| crystal | symmetry | functional | result |
|---|---|---|---|
| NpCu2NaCl8 | P-1 | r²SCAN+rVV10 | μ0M 0.078 T |
| Li3V2H2P4O16 | P1 | r²SCAN+U | μ0M 0.13 T |
| C8H14Cl4CuN4S2 | P-1 | r²SCAN+rVV10 | μ0M 0.029 T |
| La4Y3 | I4/mmm | r2SCAN | μ0M 0.030 T; spin polarisation P(EF) 22 % |